Computed values

Crystal; Symmetry; Case; Functional; Remark; Result
rutile-phase TiO2 containing 2 Al in place of Ti and 1 vacant O site per 8 formula units; -; most energetically favorable configuration examined, (001) film with -1% biaxial misfit strain, symmetry Cm, ideal rutile parent-cell axes a ≤ b; DFT-PBEsol; not checked against measurements; "cell parameter a 4.503 Å; cell parameter along the b axis 4.503 Å; c lattice parameter 2.968 Å; formula-unit volume 30.08 Å^3; largest absolute difference between a cell angle and 90° 1.9 degrees"
2H-tungsten diselenide; -; P_Se–H_i pair, 2H polytype, at the measured lattice, charge 0, C3v symmetry, local vibrational mode: the 2nd highest of 4, a bend or wag of H across its bond to P, 2-fold degenerate; hybrid DFT (HSE06); -; vibrational frequency in the harmonic approximation 650 1/cm
gas-phase reaction Si(CH3)2(N(CH3)2)2 + SiF(OH)(OSiH3)2 → Si(CH3)2(N(CH3)2)(OSiF(OSiH3)2) + HN(CH3)2; -; "second reactant: a molecular model of a silanol beside a fluoride; surface modeled: silica"; ωB97X-D3(BJ); -; "entropy of the singlet transition state relative to the separated reactants at 298 K and 1 bar -246.1 J/(mol K); zero-point vibrational energy contribution to the enthalpy of activation from separated reactants along the singlet path 17.8 kJ mol⁻¹"
Si(OEt)4 adsorbed on bare Ir(111); -; coverage 0.98 per nm², intact; r²SCAN+rVV10; this method missed its lab check; binding energy to the surface (negative if bound) -1.70 eV
2×1-reconstructed Si(100) slab with both atoms of every dimer singly Cl-terminated; -; "Hf atom (in Br3Hf; bonded to 3 Br, and to Cl of the surface) of reacted HfBr4 (split into Br3ClHf (with Cl from the slab, with no bond to the surface) and Br (on Si)), adsorbed at a surface density of 0.85 × 10¹⁴ per cm²"; r²SCAN on r²SCAN+rVV10 geometries; other products may be lower; "initial-state Bader charge of Hf (no core hole) 2.19 e; Bader charge of Hf with the core hole (hole charge included) 2.10 e; core-hole-induced increase in the adsorbate's Bader electron count (overestimates CT) 0.30"
gas-phase reaction Mo(CO)5 + Si(OH)(CH3)(OSiH3)2 → MoH(OSi(CH3)(OSiH3)2)(CO)5; -; "second reactant: a molecular model of a silanol beside a methyl; surface modeled: a low-k organosilicate"; ωB97X-D3(BJ); the product's new H bridges the metal and a ligand's carbon; "separation in the product of the hydrogen and oxygen atoms whose bond was cleaved 2.59 Å; H–O Mayer bond order in the product (broken bond) 0.02; distance between the newly bonded Mo and H atoms in the product 1.79 Å; Mayer bond order of the new Mo-H bond in the product 0.52; distance between the newly bonded Mo and O atoms in the product 2.07 Å; Mayer bond order of the new Mo-O bond in the product 0.62"
interstitial H near the a-Al2O3/a-InGa3Zn2O8 interface; -; site in a-Al2O3 at 4.1 Å from interface no. 2, bound to 1 O in the +1 state and to 2 Al in the -1 state; hybrid DFT (HSE06); "one site in one model; shallow levels aren't counted"; charge state stable throughout the band gap of amorphous InGa3Zn2O8 1 e
slab model of the orthorhombic Pca21 HfO2 (001) surface (free-standing, 6 cation layers); -; polar c axis, 1 O replaced by N on the positive surface and 1 by F on the negative surface per 26 Å² cell; one-shot HSE06 on r²SCAN+rVV10 orbitals and geometries; "this method missed its lab check; the k-mesh can miss a band edge"; "bulk-referenced ionization potential of the positively polarized surface 8.18 eV; ionisation energy from the bulk band edge (polarisation's negative face) 8.51 eV"
gas-phase reaction between SnCl2 and SiH3 yielding SnCl and SiH3Cl by abstraction; -; -; r²SCAN-D4//ωB97X-D3(BJ); -; enthalpy change from reactants to products at 298 K -42.4 kJ mol⁻¹
tetragonal titanium trialuminide; I4/mmm, no. 139; vacancy-mediated Mg diffusion, replacing aluminum, with an aluminum-site vacancy as its partner; DFT (r2SCAN); "not checked against measurements; the host rearranges differently round the pair and the lone vacancy"; solute–vacancy binding enthalpy at 0 K (positive when the pair is bound) 0.42 eV
aqueous-phase [In(C5H7NO4)(H2O)3]+; -; "distorted octahedral, singlet, ligand bound by 1 amine N and 2 carboxyl O; ligand, in any protonation state: L-glutamate"; B3LYP-D4/C-PCM with no outer waters; -; highest normal-mode frequency (harmonic) 3802 1/cm
cubic purple plague; Fm-3m, no. 225; fluorine trapped by the aluminum vacancy, F coordinated by 1 Al; DFT (r2SCAN); it has a very soft mode at the vacancy, so its vibrations are rough; "F LVM energy (lowest of 3 modes, fixed host) 5 meV; intermediate ħω of the three localized F modes in a rigid host lattice 35 meV; energy of the highest of the three local vibrational modes of F in a frozen host lattice 55 meV"
adsorbed iridium cluster of 3 atoms on clean α-Al2O3(0001); -; putative global minimum, unreacted with the surface; DFT-PBEsol; "the same calculation in r2SCAN+rVV10 missed its lab check; the flat form isn't level"; "energy per atom to break the cluster up completely into isolated adatoms on the surface 2.32 eV; ΔE for detaching one adatom to infinite separation on the surface 3.44 eV; formation energy per atom with respect to bulk metal 3.53 eV; cluster binding energy per atom with respect to atoms in vacuum (> 0 if bound) 4.84 eV"
B substituting for Si at the coincidence interface of C54 TiSi2(001) with Ti-terminated TiN(111); -; substituting for Si 2.0 Å from the interface plane, one solute atom per 1.38 nm², matched at 7:19 surface cells, rotated by 4.2°, TiN strained by -3.1% and -3.6%, with a the shortest axis and c the longest; DFT (r2SCAN); "not checked against measurements; an idealized interface, with no sites tried inside the TiN; the host has moments that may be an artifact; the interface was relaxed in a higher electronic state; the solute relaxes over 1 Å off that site"; segregation energy relative to a substitutional site in bulk TiSi2 (negative = favorable segregation) -0.82 eV
lone In atom on a substrate-free h-BN monolayer having a single vacancy at an B site; -; -; rev-vdW-DF2 on r²SCAN+rVV10 geometries; the same calculation in r2SCAN+rVV10 missed its lab check; "depth of the deepest binding site below the free-atom energy (positive if bound) 5.81 eV; relative energy of the permeation transition state (reference: isolated atom) -4.46 eV; relative energy of the deepest site (zero: adatom on pristine sheet) -5.52 eV; energy at the top of the pass-through path measured from the adatom state on the pristine monolayer -4.17 eV"
van der Waals stack of two identically oriented H-MoTe2 monolayers arranged as AbA BcB; -; -2% in-plane biaxial strain, sites labeled bottom to top, uppercase for anions and lowercase for cations; HSE06 on r²SCAN+rVV10 geometries; not checked against measurements; "VB1–VB2 splitting at K 49 meV; atom-averaged electrostatic potential of the upper layer minus that of the lower layer -39.5 mV"
AlClI(ads) → AlI(ads) + Cl(ads) on CoAl(110) with mixed Al/Co termination; -; -; rev-vdW-DF2; the barrier may be far too high, as the path may not begin at the reactant's lowest pose; "breaking Al-Cl bond distance at the TS 2.58 Å; magnitude of the imaginary frequency at the transition state in the rigid-slab approximation 61 1/cm; transition-state net Bader charge of the adsorbate 0.16 e; zero-point energy correction to the forward activation energy -0.01 eV"
elementary step HCN* + * → CN* + H* on Cu(111); -; -; harmonic transition-state theory on RPBE//rev-vdW-DF2; -; "log10(k_rev/s⁻¹) at 300 °C, per site at unit coverages 2.0; log10 of the reaction probability per gas-surface collision at 300 °C -11.1"
bare W(110); -; "Si atom (in H7NSi3; bonded to 3 H and N, and to 2 W of the surface) of reacted trisilylamine (split into H8NSi3 (on W) and H (on W)), coverage 0.88 per nm²"; PBEsol ΔSCF on r²SCAN+rVV10 geometries; "its lab check passed, but had no case like this; other products may be lower"; Si 2p3/2 binding energy (referenced to the Fermi level, calibrated to one measured line) 100.48 eV
the reaction cyclo[C(C(C)(CH2))CHCHCCHCH]* → cyclo[C(C(C)(CH))CHCHCCHCH]* + H* on Ru(10-11); -; -; r²SCAN+rVV10//rev-vdW-DF2; not checked against measurements; reaction energy at infinite separation of the adsorbed species -0.10 eV
aqueous cleavage of the Ti-N bond of Ti(OH)3-NHTi(OH)3 (a cluster model of the oxidised surface of a nitride of Ti) by HO2⁻ (keeping its O-O bond); -; microsolvated by 3 extra waters, 1 mol/L etchant, metal binds the entering ligand first; ωB97M-V/SMD//B3LYP-D4; "this method missed its lab check; includes the metal's uptake of water; the metal may hold too few waters; forms with a further bridge, which can be much lower, were left out"; product-complex free energy at 25 °C, referenced to the free reactants -129.4 kJ mol⁻¹
an isolated pair of neutral Ag and Pb atoms; -; lowest electronic state found, head-on collision, by centre-of-mass energy; scalar-relativistic ωB97M-V; not checked against measurements; "classical turning point at 300 eV 1.021 Å; classical turning point at 1000 eV 0.764 Å; classical turning point at 3000 eV 0.561 Å"
gaseous RhH2Cl⁺; -; doublet, rearranged, cation of: chlorodihydridorhodium; B2GP-PLYP-D3(BJ)//ωB97X-D3(BJ); "a ground state's spin is unsure; spin-contaminated"; change in electronic energy from doublet to quartet -0.05 eV
missing O atom near the interface of a GeO2 film on Ge(001); -; 0.8 Å deep on the Ge side of interface 2, 2 Ge bonds at the site; TASK; "one site in one model; not converged with the cell's size; the same calculation in HSE06 missed its lab check"; effective correlation energy U for defect charge q = -1 0.07 eV
near-interface Ga dangling bond with three N back-bonds at SiO2/GaN(1-100); -; 0.6 angstroms inside the GaN from interface 1; TASK; "one site in one model; one charge is only metastable; the same calculation in HSE06 failed its lab check on Si and SiC"; trap energy ET − EV for the 0/-1 transition, with respect to the GaN valence band 3.61 eV
CH3CH2CH2* → CH3CHCH2* + H* step on ruthenium/silicon-terminated CsCl-type RuSi(110); -; -; r²SCAN+rVV10//rev-vdW-DF2; not checked against measurements; reaction energy at infinite separation of the adsorbed species -0.05 eV
gaseous MnMe(CO)4⁻; -; doublet, anion of: tetracarbonyl(methyl)manganese; ωB97X-D3(BJ); -; "shortest Mn–C bond length (central atom to ligand) 1.791 Å; longest Mn–C distance from the central atom to a ligand 2.120 Å; C-Mn-C bond angle (min.) 84 degrees; θ_max(C–Mn–C) 164 degrees"
CH3O adsorbate layer on the N termination of ε-TaN(10-11); -; supercell area of 1.12 nm²; RPBE//rev-vdW-DF2; "not checked against measurements; the surface itself rearranges; a forced packing, past saturation"; "adlayer formation energy per adsorbate at 11.6 nm⁻², from CH4(g), H2O(g) and H2(g) 1.08 eV; adlayer formation energy per adsorbate at 12.5 nm⁻², from CH4(g), H2O(g) and H2(g) 1.40 eV"
cubic indium oxide; -; As_i center, most stable configuration on the diffusion path; DFT (r2SCAN); "a rival form or path lies close; not checked against measurements"; "charge-state +3 relaxation volume, Fermi level pinned to the valence band edge 19.5 Å^3; trace of the relaxation volume tensor for q = +3, EF at the CBM 35.7 Å^3"
isolated system of one neutral helium atom and one neutral selenium atom; -; lowest electronic state found, relative to the separated-atom limit; scalar-relativistic PBE0; not checked against measurements; "interaction energy ΔE_int at 0.07 Å 8232.7 eV; interaction energy ΔE_int at 0.1 Å 4823.0 eV; interaction energy ΔE_int at 0.125 Å 3360.4 eV; interaction energy ΔE_int at 0.15 Å 2442.9 eV; interaction energy ΔE_int at 0.2 Å 1394.9 eV; interaction energy ΔE_int at 0.25 Å 861.3 eV"
w-Al0.67Sc0.33N(0001) capacitor (Pt(111) electrodes, shorted, V = 0); -; 8 cation planes thick, ordered alloy with zigzag chains of the rarer cation, fcc Pt strained to fit the film, abrupt single-domain model, with Al in place of all the outermost cations at its top interface, at the bottom electrode; r²SCAN+rVV10; "this method missed its lab check; includes any change in the interface's bonding"; "change in electron Schottky barrier height on polarization reversal (P away from minus toward the electrode) -0.44 eV; thick-film-scaled ΔΦB for electrons (P away from electrode − P toward electrode) -0.44 eV; eff. screening length -0.018 Å"
a-In–Ga–Zn–O with cation ratio In:Ga:Zn = 1:1:2; -; "O atom (bonded to 1 In, 1 Ga and 1 Zn; 2.56 Å from the defect) at interstitial H (charge -1; as H on metal; nearest metals Zn at 1.7 Å, In at 2.1 Å, Zn at 2.3 Å, Ga at 2.6 Å and In at 3.2 Å)"; HSE06 on r²SCAN geometries; "such values missed their lab check; a learned potential made the glass; usually not the lowest form at this charge"; ¹⁷O quadrupolar coupling constant C_Q 4.83 MHz